amorphous SiO2 with 4.1 OH per nm², reaction O-H* + Al(iBu)3 → O-Al(iBu)2* + isobutane (Al(iBu)3 = triisobutylaluminium) at a full inhibitor layer of (dimethylamino)trimethylsilane (bound by SiMe3(NMe2) + H* → SiC3H9* + C2H7N; 2.8 per nm²), less one molecule per cell,, 1.45 nm² cell
functional: r2SCAN+rVV10
remark: one patch of a glass that a learned potential made; the slab has a lower form
reacting H-C distance at the transition state: 1.64 Å
reacting Al-O distance at the transition state: 1.97 Å
reacting O-H distance at the transition state: 1.10 Å
reacting Al-C distance at the transition state: 2.11 Å

amorphous HfO₂ with 6.7 OH/nm², reaction O-H* + Hf(MeCp)2Me(OMe) → O-Hf(MeCp)2(OMe)* + CH4 (Hf(MeCp)2Me(OMe) = methoxo(methyl)bis(methylcyclopentadienyl)hafnium) at a full inhibitor layer of ethanol (bound by EtOH + OH* → C2H5O* + H2O; 5.9 per nm²), less one molecule per cell,, simulation cell cross-section 1.19 nm²
functional: r2SCAN+rVV10
remark: a spectator ligand has slipped on or left its metal; one patch of a glass that a learned potential made
reacting H-C distance at the transition state: 1.48 Å
reacting Hf-O distance at the transition state: 2.34 Å
reacting O-H distance at the transition state: 1.12 Å
reacting Hf-C distance at the transition state: 2.41 Å

amorphous Al₂O₃ with 7.2 OH/nm², reaction O-H* + ZnEt2 → O-ZnEt* + C2H6 (ZnEt2 = diethylzinc) at a full inhibitor layer of (dimethylamino)trimethylsilane (bound by SiMe3(NMe2) + H* → SiC3H9* + C2H7N; 2.7 per nm²), simulation cell cross-section 1.11 nm²
functional: r2SCAN+rVV10
remark: one patch of a glass that a learned potential made; the slab has a lower form
reacting H-C distance at the transition state: 1.44 Å
reacting Zn-O distance at the transition state: 2.76 Å
reacting O-H distance at the transition state: 1.22 Å
reacting Zn-C distance at the transition state: 2.13 Å